According to r2SCAN meta-GGA, In2SbAs (space group P-4m2) (remark: doubtful: it includes the strain energy of another functional's geometry) has an enthalpy of mixing ΔH_mix from the F-43m end members InAs and InSb of 24.81 meV/atom.